* Rh(100) with adsorbed CHCHCHCHCHCH: rev-vdW-DF2 shortest C–Rh bond length between adsorbate and surface 2.01 angstrom, r_max(C–C), adsorbate-internal bonds 1.47 angstrom